Calculated properties

Within optB88-vdW//rev-vdW-DF2, CH3Cl adsorbed on Al-terminated Al3Ti(110) (remark: the same calculation in rev-vdW-DF2 missed its lab check on binding energies) is found to have an adsorption Gibbs free energy ΔG_ads(T, p) at T = 200 °C and p = 10 Pa, harmonic approximation of 0.67 eV, an adsorption Gibbs free energy ΔG_ads(T, p) at T = 300 °C and p = 10 Pa, harmonic approximation of 0.87 eV and an adsorption Gibbs free energy ΔG_ads(T, p) at T = 400 °C and p = 10 Pa, harmonic approximation of 1.07 eV.
AlCp adsorbed on Al/Ni-terminated NiAl(110) was studied in r2SCAN+rVV10//rev-vdW-DF2 (remark: the same calculation in rev-vdW-DF2 missed its lab check on binding energies), where its adsorption Gibbs free energy ΔG_ads(T, p) at T = 200 °C and p = 10 Pa, harmonic approximation equals -1.62 eV, its adsorption Gibbs free energy ΔG_ads(T, p) at T = 300 °C and p = 10 Pa, harmonic approximation equals -1.38 eV and its adsorption Gibbs free energy ΔG_ads(T, p) at T = 400 °C and p = 10 Pa, harmonic approximation equals -1.14 eV.
Within optB88-vdW//rev-vdW-DF2, TiCl4/C54-TiSi2(111) (Si-terminated) (remark: the same calculation in rev-vdW-DF2 missed its lab check on binding energies) is found to have an adsorption Gibbs free energy ΔG_ads(T, p) at T = 200 °C and p = 10 Pa, harmonic approximation of 0.46 eV, an adsorption Gibbs free energy ΔG_ads(T, p) at T = 300 °C and p = 10 Pa, harmonic approximation of 0.70 eV and an adsorption Gibbs free energy ΔG_ads(T, p) at T = 400 °C and p = 10 Pa, harmonic approximation of 0.95 eV.
Within rev-vdW-DF2, SiO(ads) on Al-terminated CuAl2(001), θ phase (remark: this method missed its lab check on binding energies) is found to have an adsorption Gibbs free energy ΔG_ads(T, p) at T = 200 °C and p = 10 Pa, harmonic approximation of -1.40 eV, an adsorption Gibbs free energy ΔG_ads(T, p) at T = 300 °C and p = 10 Pa, harmonic approximation of -1.14 eV and an adsorption Gibbs free energy ΔG_ads(T, p) at T = 400 °C and p = 10 Pa, harmonic approximation of -0.89 eV.
the MoOBr3/Mo(110) adsorption system was studied in r2SCAN+rVV10//rev-vdW-DF2 (remark: the same calculation in rev-vdW-DF2 missed its lab check on binding energies), where its adsorption Gibbs free energy ΔG_ads(T, p) at T = 200 °C and p = 10 Pa, harmonic approximation equals -4.89 eV, its adsorption Gibbs free energy ΔG_ads(T, p) at T = 300 °C and p = 10 Pa, harmonic approximation equals -4.59 eV and its adsorption Gibbs free energy ΔG_ads(T, p) at T = 400 °C and p = 10 Pa, harmonic approximation equals -4.28 eV.
Within r2SCAN+rVV10//rev-vdW-DF2, the Zn(C2H5)2/Ni(111) adsorption system (remark: the same calculation in rev-vdW-DF2 missed its lab check on binding energies; some starts fell apart, so it may be short-lived) is found to have an adsorption Gibbs free energy ΔG_ads(T, p) at T = 200 °C and p = 10 Pa, harmonic approximation of -0.26 eV, an adsorption Gibbs free energy ΔG_ads(T, p) at T = 300 °C and p = 10 Pa, harmonic approximation of 0.00 eV and an adsorption Gibbs free energy ΔG_ads(T, p) at T = 400 °C and p = 10 Pa, harmonic approximation of 0.25 eV.
MoOCl3* on the Si-terminated hexagonal MoSi2(10-11) surface was studied in r2SCAN+rVV10//rev-vdW-DF2 (remark: the same calculation in rev-vdW-DF2 missed its lab check on binding energies; some starts fell apart, so it may be short-lived), where its adsorption Gibbs free energy ΔG_ads(T, p) at T = 200 °C and p = 10 Pa, harmonic approximation equals -1.71 eV, its adsorption Gibbs free energy ΔG_ads(T, p) at T = 300 °C and p = 10 Pa, harmonic approximation equals -1.40 eV and its adsorption Gibbs free energy ΔG_ads(T, p) at T = 400 °C and p = 10 Pa, harmonic approximation equals -1.09 eV.
iPr-dad adsorbed on Ni/Si-terminated NiSi(111) (iPr-dad: 1,4-diisopropyl-1,4-diazabutadiene) was studied in RPBE//rev-vdW-DF2 (remark: the same calculation in rev-vdW-DF2 missed its lab check on binding energies; the surface itself rearranges), where its adsorption Gibbs free energy ΔG_ads(T, p) at T = 200 °C and p = 10 Pa, harmonic approximation equals 0.36 eV, its adsorption Gibbs free energy ΔG_ads(T, p) at T = 300 °C and p = 10 Pa, harmonic approximation equals 0.70 eV and its adsorption Gibbs free energy ΔG_ads(T, p) at T = 400 °C and p = 10 Pa, harmonic approximation equals 1.03 eV.